Simulation summary

the gas-phase reaction RuCpEt(CO)2 + NH3 → RuEt(NH2)(CO)2 + CpH
functional: ωB97M-V
remark: not checked against measurements; the saddle lies below the separated products; the barrier from the reactants' complex may be much higher
activation enthalpy at 298 K (one step, from separated reactants): 176.7 kJ/mol
Gibbs energy of activation at 298 K and 1 bar (one step, from separated reactants): 221 kJ/mol
Gibbs energy of activation at 500 K and 1 bar (one step, from separated reactants): 253 kJ/mol
Gibbs energy of activation at 700 K and 1 bar (one step, from separated reactants): 284 kJ/mol
activation entropy at 298 K and 1 bar (one step, from separated reactants): -150 J/(mol K)

the gas-phase reaction Al(N(CH3)2)2(acac) → Al(CH3C(O)CHC(CH2)O)(N(CH3)2) + HN(CH3)2, acac: acetylacetonate
functional: ωB97M-V//PBE0-D3(BJ)
remark: this method missed its lab check on main-group barriers; the saddle lies below the separated products
activation enthalpy at 298 K (one step): 126.2 kJ/mol